Task: estimate the PBE result for Mn₂Pt₃Ni₃ [Pmmm, no. 47].
Answer: electronic density of states near the Fermi level (within about 0.2 eV) 0.926 states/eV per atom, spin polarization P close to the Fermi level 15.20 % and max. atomic spin moment ms 3.376 μB

Q: What does r2SCAN give for Be₅Sc [P6/mmm, no. 191]?
A: The electronic density of states near the Fermi level (within about 0.2 eV) is 0.258 states/eV per atom.

Task: estimate the revPBE result for Cd₅SeTe₄ [C2/m, no. 12] (on the lattice of Sn5SeTe4) (remark: doubtful).
Answer: electronic density of states near the Fermi level (within about 0.2 eV) 0.160 states/eV per atom

Task: estimate the PBE result for L11 NiCu (-3.6% biaxial strain in the (0001) plane).
Answer: electronic density of states near the Fermi level (within about 0.2 eV) 0.753 states/eV per atom and ⟨vF⟩ 3.979 10⁵ m/s

Q: What does PBE give for Sr₂TiMnO₆ [P4/mmm, no. 123] (+2.4% uniaxial strain along [110]) (remark: not the ground state; doubtful)?
A: The electronic density of states near the Fermi level (within about 0.2 eV) is 0.102 states/eV per atom and the spin polarization P close to the Fermi level is 84.37 %.

Q: What does PW91 give for Ni₂GeSi [Pmn2₁, no. 31]?
A: The electronic density of states near the Fermi level (within about 0.2 eV) is 0.259 states/eV per atom.

Task: estimate the PBE+D3(BJ) result for SrCdAlSi₂ [P3m1, no. 156].
Answer: electronic density of states near the Fermi level (within about 0.2 eV) 0.407 states/eV per atom

Task: estimate the LDA result for Sn₃Si [P6̄m2, no. 187].
Answer: electronic density of states near the Fermi level (within about 0.2 eV) 0.140 states/eV per atom

Q: What does LDA give for rock-salt cupric oxide (on the lattice of NiO)?
A: The electronic density of states near the Fermi level (within about 0.2 eV) is 0.639 states/eV per atom and the ⟨vF⟩ is 5.123 10⁵ m/s.

Task: estimate the RPBE result for Ag2InSn [P3m1] (remark: doubtful).
Answer: electronic density of states near the Fermi level (within about 0.2 eV) 0.314 states/eV per atom

Task: estimate the PBE result for Ag₂CuSn [Pm, no. 6] (+2.4% uniaxial strain along [010]).
Answer: electronic density of states near the Fermi level (within about 0.2 eV) 0.290 states/eV per atom and uniaxial tensile stress (negative in compression) 1.285 GPa

Task: estimate the PBEsol result for KNa₃Ga₆ [I4mm, no. 107] (-3% biaxial strain in the (001) plane) (remark: doubtful: the k-mesh, or the interpolation on it, may be too coarse).
Answer: electronic density of states near the Fermi level (within about 0.2 eV) 0.074 states/eV per atom

Q: What does PW91 give for W₂SnS₆ [P3m1, no. 156] (+6.75% shear strain between [1-100] and [11-20])?
A: The electronic density of states near the Fermi level (within about 0.2 eV) is 0.087 states/eV per atom.

Task: estimate the revTPSS result for WReS2Se2 [P-6m2].
Answer: electronic density of states near the Fermi level (within about 0.2 eV) 0.386 states/eV per atom

Task: estimate the PBE result for WC-type niobium nitride (+2.4% biaxial strain in the (10-10) plane, other dimensions held).
Answer: electronic density of states near the Fermi level (within about 0.2 eV) 0.099 states/eV per atom

Q: What does PBE give for a sheet of Sr2CuO2I2 (-1% biaxial strain in its plane) (remark: doubtful)?
A: The electronic density of states near the Fermi level (within about 0.2 eV) is 0.132 states/eV per atom and the average in-plane stress (tensile positive) is -1.419 N/m.

Task: estimate the r2SCAN+rVV10 result for GaBNP [P3m1, no. 156] (at 4 GPa).
Answer: electronic density of states near the Fermi level (within about 0.2 eV) 0.141 states/eV per atom

Q: What does LDA give for SiSn [Cm, no. 8] (+1.5% uniaxial strain along [010], other dimensions held)?
A: The electronic density of states near the Fermi level (within about 0.2 eV) is 0.065 states/eV per atom, the total energy per atom referenced to zero strain is 2.155 meV atom⁻¹ and the uniaxial tensile stress (negative in compression) is 1.715 GPa.

Task: estimate the WC result for AlSn [P6̄m2, no. 187] (-3% uniaxial strain along [0001]).
Answer: electronic density of states near the Fermi level (within about 0.2 eV) 0.386 states/eV per atom

Task: estimate the PBEsol result for IrCoSi₂ [P4/mmm, no. 123].
Answer: electronic density of states near the Fermi level (within about 0.2 eV) 0.709 states/eV per atom and ⟨vF⟩ 3.279 10⁵ m/s

Task: estimate the PBE result for Ba₂NbSnO₆ [P4/mmm, no. 123] (at 5 GPa) (remark: doubtful).
Answer: electronic density of states near the Fermi level (within about 0.2 eV) 0.241 states/eV per atom

Task: estimate the LDA result for TaNbMo₂P₄ [Pmm2, no. 25].
Answer: electronic density of states near the Fermi level (within about 0.2 eV) 0.380 states/eV per atom

Task: estimate the AM05 result for Cr3C2N [P-62m] (-1.6% biaxial strain in the (0001) plane) (remark: doubtful).
Answer: electronic density of states near the Fermi level (within about 0.2 eV) 0.392 states/eV per atom, total energy per atom referenced to zero strain 10.61 meV atom⁻¹ and ⟨σ∥⟩ (tension positive) -13.53 GPa

Task: estimate the PBE result for La3Sn7 [Cmmm].
Answer: electronic density of states near the Fermi level (within about 0.2 eV) 0.505 states/eV per atom

Task: estimate the PBEsol result for CoFe [Amm2, no. 38].
Answer: electronic density of states near the Fermi level (within about 0.2 eV) 0.936 states/eV per atom, spin polarization P close to the Fermi level -60.81 % and max. atomic spin moment ms 2.607 μB
Experiment gives Fe0.5Co0.5 (alloy) an ordered moment of 2.9 μB (for Fe, neutron diffraction).

Task: estimate the r2SCAN result for Ag₂InVO₅ [P4mm, no. 99] (remark: doubtful).
Answer: electronic density of states near the Fermi level (within about 0.2 eV) 0.208 states/eV per atom

Q: What does PBE+SOC give for AuZn [R3̄m, no. 166]?
A: The electronic density of states near the Fermi level (within about 0.2 eV) is 0.307 states/eV per atom.

Q: What does LDA give for rock-salt silver fluoride (-1% biaxial strain in the (110) plane) (remark: doubtful)?
A: The electronic density of states near the Fermi level (within about 0.2 eV) is 0.264 states/eV per atom.

Task: estimate the AM05 result for tungsten [Fm3̄m, no. 225].
Answer: electronic density of states near the Fermi level (within about 0.2 eV) 1.249 states/eV per atom and ⟨vF⟩ 4.861 10⁵ m/s

Task: estimate the r2SCAN result for Pt6TiSi2 [P-6] (-3% biaxial strain in the (0001) plane, other dimensions held).
Answer: electronic density of states near the Fermi level (within about 0.2 eV) 0.197 states/eV per atom, total energy per atom referenced to zero strain 47.63 meV atom⁻¹ and ⟨σ∥⟩ (tension positive) -18.30 GPa

Task: estimate the PBE result for MnCoP [P6̄2m, no. 189] (+2.4% biaxial strain in the (0001) plane, other dimensions held).
Answer: electronic density of states near the Fermi level (within about 0.2 eV) 0.529 states/eV per atom, spin polarization P close to the Fermi level -61.12 %, max. atomic spin moment ms 2.831 μB, total energy per atom referenced to zero strain 18.08 meV atom⁻¹ and ⟨σ∥⟩ (tension positive) 9.983 GPa

Task: estimate the WC result for Co₂Ni₂GeSi₃ [Pm, no. 6] (+2.4% biaxial strain in the (001) plane, other dimensions held).
Answer: electronic density of states near the Fermi level (within about 0.2 eV) 0.399 states/eV per atom, total energy per atom referenced to zero strain 18.09 meV atom⁻¹ and ⟨σ∥⟩ (tension positive) 9.382 GPa